Calculated properties

| formula | case | functional | remark | shortest bond length Rh-Rh [Å] | longest bond length Rh-Rh [Å] | bond length Rh-N (to the adsorbate) [Å] |
|---|---|---|---|---|---|---|
| clean (111) surface of rhodium | surface Rh atom (bonded to 9 Rh, and to N of the adsorbate; 0.1 Å above the adsorbate-free surface's top heavy atom; one of 4 alike) beside the adsorbed product of the step N2H4 → NH2* + NH2* (N2H4 dissociates at its N-N bond), coverage 1.01 per nm² | r²SCAN+rVV10 | the product may have lower forms | 2.67 | 2.74 | 2.06 |